Formula	Space group	Case	Method	Remark	on-site IFC of Br (softest axis) [eV/Å²]	Intermediate principal value of the onsite force-constant tensor Φ_ii of the bromine atom [eV/Å²]	on-site force constant of Br along the stiffest direction [eV/Å²]
zincblende GeSi	-	substitutional bromine impurity at the germanium site, ordered host, defect in charge state +1	r²SCAN	rough, as its electronic state depends on the k-points; rough, as an atom is too loosely held to be harmonic	1.2	1.2	1.7
C (carbon)	Fd-3m	bromine at a substitutional site, charge state +1	HSE06	from a small supercell, whose images affect the defect strongly; the force constants are rough	32.3	42.5	42.5